Q: What does HSE06 give for MoAl12 (Im-3) (r2SCAN structure)?
A: The G/A (ballistic) across (001) is 0.315 ×10¹⁵ S/m², the G/A (ballistic) across (110) is 0.330 ×10¹⁵ S/m² and the G/A (ballistic) across (111) is 0.325 ×10¹⁵ S/m².